Simulation summary

amorphous silicon zirconium titanium boron oxide (Zr/(Si+Zr+Ti+B) = 0.12, Ti/(Si+Zr+Ti+B) = 0.09, B/(Si+Zr+Ti+B) = 0.06) was studied in r²SCAN+rVV10 (remark: a learned potential made the glass; this method failed its lab check; its conductivities tend to be low), where its κ_AF(100 K) equals 0.424 W/(m·K), its κ_AF(150 K) equals 0.566 W/(m·K), its κ_AF(200 K) equals 0.663 W/(m·K), its κ_AF(250 K) equals 0.733 W/(m·K), its κ_AF(400 K) equals 0.863 W/(m·K) and its κ_AF(500 K) equals 0.911 W/(m·K). amorphous Si:H (45 at.% H, density 1.650 g/cm³) was studied in r²SCAN+rVV10 (remark: a learned potential made the glass; this method failed its lab check; its conductivities tend to be low), where its κ_AF(100 K) equals 0.242 W/(m·K), its κ_AF(150 K) equals 0.301 W/(m·K), its κ_AF(200 K) equals 0.339 W/(m·K), its κ_AF(250 K) equals 0.365 W/(m·K), its κ_AF(400 K) equals 0.405 W/(m·K) and its κ_AF(500 K) equals 0.417 W/(m·K).